DFT results

- an O vacancy near the interface of SiO2 on relaxed Si0.25Ge0.75(001), 3.1 Å into the amorphous SiO2 from interface 1, at a site bonded to 2 Si: HSE (remark: one site in one model) M_tot (spin) for charge state +2 0.00 μB, shortest Si–Si internuclear distance across the vacancy with defect charge q = +2 4.80 Å
- V_Si near the SiO2/4H-SiC(1-100) interface, 2.1 Å into the 4H-SiC from interface 2, at a site bonded to 4 C: HSE (remark: one site in one model) M_tot (spin) for charge state -1 3 μB, shortest C–C internuclear distance across the vacancy with defect charge q = -1 3.23 Å, largest atomic Hirshfeld spin population, on C, charge state -1 0.51 μB
- phosphorus on the silicon site near the Si4O5N2/silicon(001) interface, 1.6 Å into the amorphous Si4O5N2 from interface 2, at a site bonded to 1 N + 3 O: HSE (remark: one site in one model) M_tot (spin) for charge state 0 1 μB, shortest bond distance from the P atom, to a neighbouring O, charge state 0 1.610 Å, atomic charge of P in the intrinsic atomic orbital basis, charge state 0 1.30 e, largest atomic Hirshfeld spin population, on Si, charge state 0 0.39 μB
- V_O–F pair near the monoclinic HfO2(001)/amorphous SiO2 heterointerface, 0.5 Å into the monoclinic HfO2 from interface 2: HSE (remark: one site in one model) M_tot (spin) for charge state +1 0.00 μB, shortest bond distance from the F atom, to a neighbouring Si, charge state +1 1.716 Å, atomic charge of F in the intrinsic atomic orbital basis, charge state +1 -0.49 e
- O_i near the SiO2/GaN interface, both polar faces of GaN, 0.1 Å into the GaN from interface 1, the Ga face, (0001), of GaN against SiO2, bonded to 2 Si at charge 0, bonded to 2 Ga at charge -2: HSE (remark: one site in one model; the defect moves or rebonds away from this site) M_tot (spin) for charge state 0 0.00 μB, shortest bond distance from the O atom, to a neighbouring Si, charge state 0 1.626 Å, atomic charge of O in the intrinsic atomic orbital basis, charge state 0 -0.93 e
- a Mo vacancy near the interface of amorphous HfO2 on monolayer MoS2, 3.0 Å into the monolayer MoS2 from interface 1, at a site bonded to 6 S: HSE06+D3(BJ) (remark: one site in one model; the carrier is trapped on other atoms nearby) M_tot (spin) for charge state -1 1 μB, shortest S–S internuclear distance across the vacancy with defect charge q = -1 2.03 Å, largest atomic Hirshfeld spin population, on Mo, charge state -1 0.55 μB
- an O vacancy with added H near the interface of amorphous La2O3 on amorphous SiO2, 2.4 Å into the amorphous La2O3 from interface 1: HSE (remark: one site in one model) M_tot (spin) for charge state +1 0.00 μB, shortest bond distance from the H atom, to a neighbouring La, charge state +1 2.576 Å, atomic charge of H in the intrinsic atomic orbital basis, charge state +1 -0.39 e
- N replacing O, plus added H, near the interface of an amorphous Al2O3 layer on amorphous InGaZnO4, 2.7 Å into the amorphous InGaZnO4 from interface 2: HSE (remark: one site in one model) M_tot (spin) for charge state +4 0.00 μB
- O vacancy with added 2 H near the interface of SiO2 on Si(001) (model 2), 0.8 Å into the Si from interface 1: HSE (remark: one site in one model) M_tot (spin) for charge state +1 1 μB, largest atomic Hirshfeld spin population, on Si, charge state +1 0.44 μB
- Cu substituting for Ga near the a-Al2O3/a-InGa3Zn2O8 interface, 0.4 Å into the amorphous InGa3Zn2O8 from interface 1, at a site bonded to 4 O: HSE (remark: one site in one model; its depth differs with its charge) M_tot (spin) for charge state +2 2 μB, shortest bond distance from the Cu atom, to a neighbouring O, charge state +2 1.917 Å, atomic charge of Cu in the intrinsic atomic orbital basis, charge state +2 1.29 e, largest atomic Hirshfeld spin population, on Cu, charge state +2 0.72 μB
- F_i near the a-HfO2/a-InGaZn4O7 interface, 0.4 Å into the amorphous InGaZn4O7 from interface 2, bonded to 2 Hf at charge +1, bonded to 1 Hf at charge -1: HSE (remark: one site in one model; its depth differs with its charge) M_tot (spin) for charge state -1 0.00 μB, shortest bond distance from the F atom, to a neighbouring Hf, charge state -1 2.004 Å, atomic charge of F in the intrinsic atomic orbital basis, charge state -1 -0.53 e
- an O vacancy near the interface of HfO2 on Ge(001), 1.1 Å into the amorphous HfO2 from interface 2, the lower (001) face of Ge against HfO2, at a site bonded to 1 Ge + 1 Hf: HSE (remark: one site in one model) M_tot (spin) for charge state -1 1 μB, minimum Ge-Hf distance across the vacancy (q = -1) 3.26 Å, largest atomic Hirshfeld spin population, on Ge, charge state -1 0.47 μB
- V_Si(H)_4 complex in the near-interface region of Si2N2O on Si(001), 3.5 Å into the Si from interface 1: HSE (remark: one site in one model) M_tot (spin) for charge state 0 0.00 μB
- a Si vacancy near the interface of pseudomorphic Si on Si0.75Ge0.25(001), 2.1 Å into the Si0.75Ge0.25 from interface 1, at a site bonded to 4 Si: HSE (remark: one site in one model) M_tot (spin) for charge state 0 0.00 μB, shortest Si–Si internuclear distance across the vacancy with defect charge q = 0 2.95 Å
- an O vacancy near the interface of amorphous HfO2 on amorphous Al2O3, 4.1 Å into the amorphous Al2O3 from interface 1, at a site bonded to 3 Al: HSE (remark: one site in one model) M_tot (spin) for charge state +1 1 μB, shortest Al–Al internuclear distance across the vacancy with defect charge q = +1 2.94 Å, largest atomic Hirshfeld spin population, on Al, charge state +1 0.30 μB
- a Si dangling bond (backed by three N) with P in place of the Si near the interface of Si3N4 on the polar faces of GaN, 5.1 Å into the amorphous Si3N4 from interface 2, the N face, (000-1), of GaN against Si3N4: HSE (remark: one site in one model) M_tot (spin) for charge state +1 1 μB, shortest bond distance from the P atom, to a neighbouring N, charge state +1 1.613 Å, atomic charge of P in the intrinsic atomic orbital basis, charge state +1 1.39 e, largest atomic Hirshfeld spin population, on P, charge state +1 0.50 μB
- •N≡Ga2Al dangling bond with an added F, near the interface of SiO2 on polar-face Al0.25Ga0.75N, 1.1 Å into the Al0.25Ga0.75N from interface 2, the N face, (000-1), of Al0.25Ga0.75N against SiO2: HSE (remark: one site in one model) M_tot (spin) for charge state 0 0.00 μB, shortest bond distance from the F atom, to a neighbouring N, charge state 0 1.429 Å, atomic charge of F in the intrinsic atomic orbital basis, charge state 0 -0.19 e
- one N2 molecule on freestanding 1H-MoS2 monolayer with a Mo-centred vacancy complex that removes all six bonded S, in its physisorption well: RPBE-D3(0) on r2SCAN+rVV10 geometries (remark: the molecule can also react with the sheet) total spin moment M_s 6 μB
- an O vacancy near the interface of Al2O3 on In0.5Ga0.5As(110), 2.5 Å into the amorphous Al2O3 from interface 2, the lower (110) face of In0.5Ga0.5As against Al2O3, at a site bonded to 3 Al: HSE (remark: one site in one model) M_tot (spin) for charge state +2 0.00 μB, shortest Al–Al internuclear distance across the vacancy with defect charge q = +2 4.42 Å
- N substituting for O near the a-SiO2/a-InGaZnO4 interface, 6.5 Å into the amorphous InGaZnO4 from interface 1, at a site bonded to 1 Ga + 1 In + 1 Zn: HSE (remark: one site in one model) M_tot (spin) for charge state +4 1 μB, shortest bond distance from the N atom, to a neighbouring O, charge state +4 1.317 Å, atomic charge of N in the intrinsic atomic orbital basis, charge state +4 0.09 e, largest atomic Hirshfeld spin population, on N, charge state +4 0.50 μB
- an N vacancy near the interface of Al2SiO5 on GaN(0001), 6.2 Å into the GaN from interface 2, the N face, (000-1), of GaN against Al2SiO5, at a site bonded to 4 Ga: HSE (remark: one site in one model) M_tot (spin) for charge state +3 0.00 μB, shortest Ga–Ga internuclear distance across the vacancy with defect charge q = +3 3.89 Å
- oxygen vacancy (V_O) in the vicinity of the β-Ga2O3(-201)/amorphous SiO2 interface, 1.3 Å into the amorphous SiO2 from interface 2, at a site bonded to 2 Si: HSE (remark: one site in one model) M_tot (spin) for charge state +1 1 μB, shortest Si–Si internuclear distance across the vacancy with defect charge q = +1 5.35 Å, largest atomic Hirshfeld spin population, on Si, charge state +1 0.67 μB
- an O vacancy with added H near the interface of orthorhombic Hf0.5Zr0.5O2(100) on amorphous SiO2, 5.9 Å into the orthorhombic Hf0.5Zr0.5O2 from interface 1: HSE (remark: one site in one model) M_tot (spin) for charge state 0 1 μB, shortest bond distance from the H atom, to a neighbouring Hf, charge state 0 2.055 Å, atomic charge of H in the intrinsic atomic orbital basis, charge state 0 -0.32 e, largest atomic Hirshfeld spin population, on Zr, charge state 0 0.34 μB
- O_i near Al2O3/Ga-terminated GaAs(001), 1.0 Å into the amorphous Al2O3 from interface 2, the lower cation-terminated (001) face of GaAs against Al2O3, bonded to 1 Al + 2 Ga at charge +2, bonded to 1 Al + 2 Ga at charge -2: HSE (remark: one site in one model; the defect moves or rebonds away from this site) M_tot (spin) for charge state -2 0.00 μB, shortest bond distance from the O atom, to a neighbouring Al, charge state -2 1.781 Å, atomic charge of O in the intrinsic atomic orbital basis, charge state -2 -0.83 e